[r²SCAN+rVV10] polar Pca2₁ phase of Hf₀.₅Zr₀.₅O₂ with 9.38 cat.% Si, stress-free, one quasi-random Zr15Hf14Si3O64 cell, single domain, axis 1 the long one and 3 along the polarization as counted from fluorite (remark: not checked against measurements): elastic constant C11 = 291 GPa, elastic constant C22 = 359 GPa, elastic constant C33 = 357 GPa, elastic constant C23 = 122 GPa, elastic constant C13 = 93 GPa, elastic constant C12 = 122 GPa
[ωB97M-V/SMD//B3LYP-D4] first transition state in the aqueous cleavage of the Si-Si bond of Si(OSiH3)2(SiH3)-SiH3 (a cluster model of silicon under its native oxide) by HF, 3 further explicit waters, etchant at 1 mol/L, associative path; at this point: Si-F forms and 2 H transfers: Si-Si Wiberg bond order (bond to the leaving group) = 0.93, intrinsic atomic orbital charge on the central Si = 1.07 e, intrinsic atomic orbital charge on the leaving Si = 0.33 e, Si-F Wiberg bond order (forming bond) = 0.31
[r²SCAN+rVV10] a single Au adatom on graphene: distance to the nearest C atom (at its lowest site) = 2.36 Å, height above the clean surface's outermost atom (at its lowest site) = 2.49 Å, Bader charge (at its lowest site) = -0.07 e, magnitude of its Hirshfeld spin moment (at its lowest site) = 0.78 μB
[HSE06 on r²SCAN geometries] In-Ga-Zn oxide (amorphous, 2:1:2 metal atomic ratio), O atom (bonded to 3 In and 1 Ga at 2.09 to 2.27 Å), defect-free, quenched sample 1 (remark: such values missed their lab check; a learned potential made the glass): quadrupole coupling C_Q of ¹⁷O = 4.09 MHz
[optB88-vdW//rev-vdW-DF2] CH2NH adsorbed on N/Ti-terminated TiN(100) (remark: the same calculation in rev-vdW-DF2 missed its lab check): adsorption energy (negative if bound) = -1.09 eV, formation energy (against CH4(g), NH3(g) and H2(g)) = 1.25 eV
[DFT-PBEsol] H-covered 4H-SiC(0001) with bilayer steps, band of the bend of SiH bonded to three C (2 modes per cell) at the reacting site before the step H* + H* → H2(g) (at an atom of a step's edge and the lower terrace's nearest (C-H and Si-H); with very narrow terraces), 2.6 nm² cell (remark: not checked against measurements; less sure, as it couples to atoms that were held): infrared intensity (per cell, field normal to the surface) = 0.2 km/mol
[DFT-PBEsol] Σ5 (210) twin boundary in B20 CoSi (remark: not checked against measurements): work of separation = 3.78 J/m²
[ωB97M-V//ωB97X-D3(BJ)] Br⁻ + AlH⁺ ion-pair channel of gas-phase AlHBr under electron impact (remark: not checked against measurements): thermochemical threshold energy at 0 K = 7.74 eV
[scalar-relativistic Hartree-Fock] an isolated pair of neutral Ni and Bi atoms, lowest electronic state found, head-on collision, by centre-of-mass energy (remark: not checked against measurements; lacks spin-orbit coupling, which matters here): distance of closest approach (at 3 eV) = 2.079 Å, distance of closest approach (at 10 eV) = 1.733 Å, distance of closest approach (at 30 eV) = 1.455 Å, distance of closest approach (at 100 eV) = 1.160 Å, distance of closest approach (at 300 eV) = 0.912 Å
[PBE0-D3(BJ)//ωB97X-D3(BJ)] the gas-phase dissociative electron attachment e⁻ + Ge(OH)2 → Ge(OH) + OH⁻ (remark: not checked against measurements): thermochemical threshold energy at 0 K = 2.83 eV
[optB88-vdW//rev-vdW-DF2] acac adsorbed on Ru(10-15), acac: acetylacetonate (remark: the same calculation in rev-vdW-DF2 missed its lab check): formation energy (against CH4(g), H2O(g) and H2(g)) = 2.78 eV
[r²SCAN+rVV10] neodymium-doped wurtzite GaN (4.17% of cation sites), stress-free, one quasi-random Ga46Nd2N48 cell, single domain: clamped-ion piezoelectric constant e33 = -0.89 C/m², internal-strain part of the piezoelectric constant e33 = 1.74 C/m², clamped-ion elastic constant C33 = 441 GPa
[DFT-r2SCAN] β-Si3N4 (P63/m), Si on N's site next to a vacancy of N, on the N site with 3 Si neighbours at a mean 1.73 Å and the N site with 3 Si neighbours at a mean 1.74 Å, net spin 0 μB at charge 0 and 1 μB at charge -1, in a metastable form at charge -1 (remark: one charge is never the lowest (negative U); such values missed their lab check): emission width at 0 K (electron capture at charge 0) = 0.51 eV, emission width at 0 K (hole capture at charge -1) = 0.51 eV
[r²SCAN+rVV10//rev-vdW-DF2] GeBr₄(cr), molecular crystal, space group P21/c, 4 formula units per primitive cell (remark: the same calculation in rev-vdW-DF2 missed its lab check on differences between like compounds): static sublimation energy (no vibrations) = 61.7 kJ/mol, sublimation enthalpy at 298 K = 56.7 kJ/mol
[TASK on r²SCAN+rVV10 geometries] niobium-doped 2H-MoS₂ (P63/mmc) at a doping level of 7.7×10²⁰ atoms/cm³ (4.17% Mo-site substitution), bulk layered crystal, periodic array of neutral dopants, at the undoped r2SCAN+rVV10 lattice, no spin-orbit coupling (remark: the same calculation in HSE06 missed its lab check; the band edge that is followed isn't the host's outermost in this method): calculated change in the band gap (undoped host with as many holes in jellium) = 0.007 eV
[HSE06-D3(BJ)//r²SCAN+rVV10] methylated amorphous SiO₂ with 2.8 Si-CH₃/nm² and 1.4 OH/nm² (model of SiOCH), reaction GeH4 → GeH3* + H* (with the H going to the surface's O, opening one of the surface's Si-O bonds), 1.45 nm² cell (remark: r2SCAN+rVV10 missed its lab check on barriers; a lower path may exist; one patch of a glass that a learned potential made; the slab may have a lower form): activation barrier (from the adsorbed state) = 2.82 eV, transition-state energy (relative to the separated reactants) = 2.42 eV
[RPBE + a Boltzmann size-effect model] V₂AlC MAX phase (#194), averaged over orientations, single crystal with fully diffuse surfaces (remark: not checked against measurements; its bulk resistivity comes from a calculation that missed its lab check): thin-film resistivity at 295 K (5 nm thick) = 45.1 μΩ cm, thin-film resistivity at 295 K (10 nm thick) = 36.1 μΩ cm, thin-film resistivity at 295 K (20 nm thick) = 31.5 μΩ cm, thin-film resistivity at 295 K (50 nm thick) = 28.9 μΩ cm
[CCSD(T)//ωB97X-D3(BJ)] electron-impact fragmentation of RhH(CO) gas into the anion RhH⁻ and the cation CO⁺ (remark: not checked against measurements; some of this molecule's thresholds have a large triples correction; spin-contaminated): thermochemical threshold energy at 0 K = 15.19 eV
[HSE06 on r²SCAN geometries] amorphous InGaZnO₄, O atom (bonded to 2 In and 1 Ga; 2.68 Å from the defect) at an O vacancy holding one H (charge +1; as H on metal; the missing O was bonded to 1 In, 1 Ga and 1 Zn; nearest metals Ga at 2.0 Å, Zn at 2.0 Å, In at 2.5 Å, Zn at 3.2 Å and In at 3.4 Å) (remark: such values missed their lab check; a learned potential made the glass): quadrupole coupling C_Q of ¹⁷O = 4.81 MHz
[rev-vdW-DF2] NMe3 adsorbed on bare Rh(111), coverage 1.01 per nm², intact: shortest bond from adsorbate N to surface Rh = 2.23 Å
[ωB97X-D3(BJ)] gaseous GeF(dmamp)⁻, doublet, rearranged, anion of: (1-dimethylamino-2-methyl-2-propoxo)fluorogermanium (remark: the ion is at best metastable): Ge-F distance = 1.863 Å, Ge-O distance = 1.876 Å, Ge-N distance = 4.440 Å
[B3LYP-D4/C-PCM with no outer waters] [ScF₄(H₂O)₂]⁻ in aqueous solution, octahedral, singlet: shortest bond length from Sc to F = 1.960 Å, longest bond length from Sc to F = 1.986 Å, bond length from Sc to water = 2.316 Å
[LAK on r²SCAN geometries] amorphous In-Ga-Zn oxide (In:Ga:Zn = 3:1:2), O atom (bonded to 1 In and 3 Zn at 1.93 to 2.22 Å), defect-free, quenched sample 6 (remark: such values missed their lab check; a learned potential made the glass): quadrupole coupling C_Q of ¹⁷O = -2.34 MHz
[LAK on r²SCAN geometries] Ga-Zn-O in the amorphous phase (Ga:Zn at. ratio 2:1), O atom (bonded to 3 Ga; 3.16 Å from the defect) at an O vacancy holding two H (charge +2; as one H on metal and a hydroxyl; the missing O was bonded to 3 Ga; nearest metals Ga at 1.6 Å, Ga at 2.0 Å, Ga at 2.7 Å, Ga at 3.4 Å and Ga at 3.4 Å) (remark: such values missed their lab check; a learned potential made the glass; includes a lasting rearrangement of the glass): quadrupole coupling C_Q of ¹⁷O = 4.95 MHz
[r²SCAN with semicore states] In-Ga-Zn oxide (amorphous, 5:1:6 metal atomic ratio), Zn atom (bonded to 5 O at 1.98 to 2.29 Å), defect-free, quenched sample 3 (remark: such values missed their lab check; a learned potential made the glass): quadrupole coupling C_Q of ⁶⁷Zn = 21.9 MHz
[DD-r²SCAN] diamond cubic Si, defect pair of aluminum at a substitutional site and gold at a substitutional site, net spin 1 μB at charge +1 and 2 μB at charge 0 (remark: the spin is unsure): mass-weighted displacement ΔQ between the charge states (+1/0) = 1.48 amu^½ Å, largest displacement of an atom between the charge states (+1/0) = 0.07 Å
[r²SCAN-D4/SMD//B3LYP-D4] the aqueous cleavage of the Si-Ge bond of SiH(OH)2-GeH3 (a cluster model of SiGe) by HF, 3 further explicit waters, etchant at 1 mol/L, associative path (remark: this method missed its lab check): Gibbs energy of the reactant complex relative to the separated reactants (25 °C) = 12.7 kJ/mol, Gibbs energy of the first transition state relative to the separated reactants (Si-F forms and 2 H transfers, 25 °C) = 44.3 kJ/mol, Gibbs energy of the first intermediate relative to the separated reactants (adduct, 25 °C) = 42.6 kJ/mol, Gibbs energy of the second transition state relative to the separated reactants (Si-Ge breaks, 25 °C) = 47.9 kJ/mol, Gibbs energy of the second intermediate relative to the separated reactants (with the bond broken and a new group on the center, 25 °C) = 21.5 kJ/mol, Gibbs energy of the product complex relative to the separated reactants (25 °C) = -101.3 kJ/mol
[LAK on r²SCAN geometries] In-Ga-Zn oxide (amorphous, 2:2:1 metal atomic ratio), Zn atom (neighbours O at 1.94, 2.00, 2.03, 2.07 and 2.12 Å; nearest metal Ga at 2.72 Å; 3.64 Å from the defect) at interstitial H (charge 0; as H on metal; nearest metals Zn at 1.7 Å, Ga at 1.9 Å, In at 2.9 Å, Ga at 3.1 Å and In at 3.1 Å) (remark: a learned potential made the glass; the structure isn't a minimum in HSE06; this form is never the stable one in HSE06): net s spin on the atom (in its PAW sphere) = -0.001 electrons, net p spin on the atom (in its PAW sphere) = -0.001 electrons, net d spin on the atom (in its PAW sphere) = 0.014 electrons
[r²SCAN on r²SCAN+rVV10 geometries] vacuum-separated Hf₀.₅Zr₀.₅O₂ (111) slab containing 5 cation planes and constructed from the non-centrosymmetric orthorhombic structure (space group Pca2_1), polar axis c, Hf and Zr in alternate planes, with 2 H2O taken up on each face per 45 Å² cell (remark: not checked against measurements): energy of the crystal that it was cut from relative to the bulk monoclinic (P21/c) phase = 54.6 meV per cation
[B3LYP-D4/C-PCM with no outer waters] [Co(H₂NSO₃)(H₂O)₅]⁺ cation in water, octahedral, quartet, ligand bound by 1 amide N; ligand, in any protonation state: sulfamate: bond length from Co to the ligand's amide N = 2.218 Å, bond length from Co to water = 2.121 Å
[DFT-r2SCAN] interstitial O at the metastable form of the coincidence interface of Al-terminated θ-CuAl2(001) with Ta-terminated WC-type TaN(0001), most stable interstitial site, one solute atom per 1.08 nm², matched at 3:15 surface cells, rotated by 15°, TaN strained by 0.1% and -3.7% (remark: not checked against measurements; an idealized interface, with no sites tried inside the TaN; the clean interface may be only metastable): segregation energy from an interstitial site in bulk CuAl2 (negative if bound) = -0.58 eV
[DFT-HSE06] BN (F-43m), interstitial Li: distance from the Li atom to its nearest neighbour, N (charge +1) = 1.61 Å